First-principles data

vanadium adatom on gold (100); transition-state theory on RPBE with r2SCAN+rVV10's prefactor (remark: the same calculation in r2SCAN+rVV10 missed its lab check on barriers; the prefactor is assumed, and may be tenfold off; only a scale, as the barrier is under 3 kT); exchange rate per path with a surface atom at 100 °C 3.4e+11 s⁻¹; exchange rate per path with a surface atom at 250 °C 7.5e+11 s⁻¹; exchange rate per path with a surface atom at 400 °C 1.2e+12 s⁻¹
a single Al adatom on Ag(111) under 1.5% of biaxial tension; transition-state theory on PBEsol with r2SCAN+rVV10's prefactor (remark: not checked against measurements; the prefactor is assumed, and may be tenfold off); exchange rate per path with a surface atom at 25 °C 9.2 s⁻¹; exchange rate per path with a surface atom at 100 °C 1900 s⁻¹; exchange rate per path with a surface atom at 250 °C 780000 s⁻¹; exchange rate per path with a surface atom at 400 °C 2.2e+07 s⁻¹
a single Ti adatom on Cu(110) under 3% of biaxial tension; transition-state theory on r2SCAN+rVV10 (remark: not checked against measurements; the adatom is metastable, as it's lower once it enters or rearranges the surface; a lower route may have been missed; the prefactor is assumed, and may be tenfold off); exchange rate per path with a surface atom at 25 °C 1.5e+07 s⁻¹; exchange rate per path with a surface atom at 100 °C 1.7e+08 s⁻¹; exchange rate per path with a surface atom at 250 °C 2.6e+09 s⁻¹; exchange rate per path with a surface atom at 400 °C 1.2e+10 s⁻¹
a single Si adatom on Rh(100); transition-state theory on PBEsol with r2SCAN+rVV10's prefactor (remark: the same calculation in r2SCAN+rVV10 missed its lab check on barriers; the prefactor is assumed, and may be tenfold off); exchange rate per path with a surface atom at 25 °C 2.5e-06 s⁻¹; exchange rate per path with a surface atom at 100 °C 0.013 s⁻¹; exchange rate per path with a surface atom at 250 °C 230 s⁻¹; exchange rate per path with a surface atom at 400 °C 52000 s⁻¹
Mo monomer on Al(111) with a quarter of the first-layer atoms replaced by Mg; transition-state theory on PBEsol with r2SCAN+rVV10's prefactor (remark: not checked against measurements; the adatom is metastable, as it's lower once it enters or rearranges the surface; functionals disagree on its spin; the added element's arrangement is assumed; the prefactor is assumed, and may be tenfold off); exchange rate per path with a surface atom at 25 °C 160000 s⁻¹; exchange rate per path with a surface atom at 100 °C 4.5e+06 s⁻¹; exchange rate per path with a surface atom at 250 °C 2.1e+08 s⁻¹; exchange rate per path with a surface atom at 400 °C 1.8e+09 s⁻¹
titanium adatom on tungsten (211); transition-state theory on RPBE with PBEsol's prefactor (remark: the same calculation in r2SCAN+rVV10 missed its lab check on barriers; the prefactor is assumed, and may be tenfold off); exchange rate per path with a surface atom at 25 °C 9.2e-23 s⁻¹; exchange rate per path with a surface atom at 100 °C 8.3e-16 s⁻¹; exchange rate per path with a surface atom at 250 °C 7.1e-08 s⁻¹; exchange rate per path with a surface atom at 400 °C 0.0018 s⁻¹